- ScIr2Ga7 [Fmmm], Al on the Ga site (4-fold site), 1 in 21: vdW-DF2 (remark: doubtful: it includes the strain energy of another functional's geometry) substitution energy -0.58 eV
- HfTa4C5 [I4/m], (001) surface, 4.5 Å film: DFT (PBEsol) electronic DOS in a window of about ±0.2 eV centered on the Fermi energy 0.359 states/eV per atom
- (001) Y4PdNi surface [C2/c], 10.2 Å film: DFT (PBEsol) electronic DOS in a window of about ±0.2 eV centered on the Fermi energy 1.183 states/eV per atom
- (11-20) ZnGaAsS surface [R3m], 13.7 Å film: r2SCAN+D3(BJ) electron affinity (EA) 3.67 eV